Calculated properties

WC run on Ag2ICl in P4/mmm (remark: doubtful: it includes the strain energy of another functional's geometry) finished: mixing energy relative to AgCl and AgI in the Fm3̄m structure = 21.10 meV/atom
HSE06 run on Ag₄ICl₃ in Pm3̄m, #221 (remark: doubtful: it includes the strain energy of another functional's geometry) finished: mixing energy relative to AgCl and AgI in the Fm3̄m structure = 15.67 meV/atom
HSE06 run on Ag₄I₃Cl in Pm3̄m, #221 (remark: doubtful: it includes the strain energy of another functional's geometry) finished: mixing energy relative to AgCl and AgI in the Fm3̄m structure = 14.69 meV/atom